Calculated properties

Q: What does r2SCAN+rVV10 give for the reaction C11H19O2* + H2 → Hthd + H* at a full inhibitor layer of 2,2,6,6-tetramethyl-3,5-heptanedione (enol) (bound by Hthd → C11H19O2* + ½ H2; 1.3 per nm²) on clean W(110) surface (1.48 nm² surface unit cell) (remark: this method missed its lab check on layers' densities and losses)?
A: The transition-state energy relative to the adsorbed state is 0.60 eV, the ΔE‡ relative to the separated reactants is 0.50 eV, the highest barrier measured from an on-path minimum is 1.98 eV, the reaction energy from the separated reactants to the adsorbed products is 0.06 eV, the overall energy change of reaction from isolated reactants to isolated products is 2.91 eV and the E_des of the gaseous product is 2.84 eV.

Q: What does transition-state theory on rev-vdW-DF2//r2SCAN+rVV10 give for the reaction [C11H19O2]* + Mo(CO)6 → [C11H19O2]Mo(CO)5* + CO at a full inhibitor layer of 2,2,6,6-tetramethyl-3,5-heptanedione (enol) (bound by Hthd → C11H19O2* + ½ H2; 1.7 per nm²) on clean TiN(100) (1.78 nm² slab cell, gas phase at 10 Pa) (remark: not checked against measurements; from a constrained structure, not a true saddle; its electronic state is in doubt; with estimated vibrations)?
A: The common logarithm of the net per-site reaction rate in s⁻¹ at 150 °C, competition from other reactions ignored is -28.0, the common logarithm of the net per-site reaction rate in s⁻¹ at 250 °C, competition from other reactions ignored is -23.0 and the common logarithm of the net per-site reaction rate in s⁻¹ at 350 °C, competition from other reactions ignored is -19.6.

Task: estimate the HSE06-D3(BJ)//r2SCAN+rVV10 result for the reaction O-H* + Ru(tmm)(CO)3 → O-Ru(CO)3(tmm·H)* (Ru(tmm)(CO)3 = tricarbonyl(trimethylenemethane)ruthenium) at a full inhibitor layer of (dimethylamino)dimethyl(octyl)silane (bound by SiMe2(nOct)(NMe2) + H* → SiC10H23* + C2H7N; 2.8 per nm²) on amorphous SiO2 with 4.1 OH per nm² (1.45 nm² cell) (remark: not checked against measurements; from a constrained structure, not a true saddle; one patch of a glass that a learned potential made; the slab has a lower form).
Answer: ΔE‡ relative to the separated reactants 3.75 eV, transition-state energy relative to the adsorbed state 4.49 eV and ΔE_TS = E_TS(with inhibitor) − E_TS(without inhibitor), best site on each surface 3.63 eV

Q: What does optB88-vdW//r2SCAN+rVV10 give for H2O adsorbed on a full inhibitor layer of CF3COOH (bound by CF3COOH → C2O2F3* + ½ H2; 6.3 per nm²) on clean Ru(0001) surface (1.57 nm² surface unit cell) (remark: r2SCAN+rVV10 missed its lab check on layers' densities and losses)?
A: The adsorption energy for molecular (undissociated) adsorption, negative if favourable is -1.09 eV.